Within LDA, trigonal TiV2SSe5 (P3m1) is found to have a net spin moment of 0.1 μB per atom. BaSrCo2O6 (P-6m2) was studied in revTPSS, where its net spin moment equals 0.2 μB per atom. Ni6RhCo (P4/mmm) was studied in WC, where its net spin moment equals 0.8 μB per atom. Within AM05, tetragonal Mn-Co-In compound MnCo4In5 (P4/mmm) is found to have a net spin moment of 0.2 μB per atom. rhombohedral Mg-Co-Ni-Zn compound Mg4Co2NiZn (R-3m) was studied in mBEEF, where its net spin moment equals 0.4 μB per atom. tetragonal Mn-Cu-Co-Sn compound MnCuCo4Sn2 (P4/mmm) was studied in HISS (remark: doubtful: it relaxed to a cell whose proportions differ from the given one's by over 8%), where its net spin moment equals 1.4 μB per atom. orthorhombic Fe-Co compound Fe3Co (Immm) was studied in r²SCAN, where its net spin moment equals 2.5 μB per atom. Experiment gives Fe3Co (phase not stated) a saturation moment per atom of 2.5 μB (approximate peak value of Fe-Co alloys near this composition). cubic potassium iron oxide (KFeO3) (Pm-3m) was studied in HSE, where its net spin moment equals 0.9 μB per atom.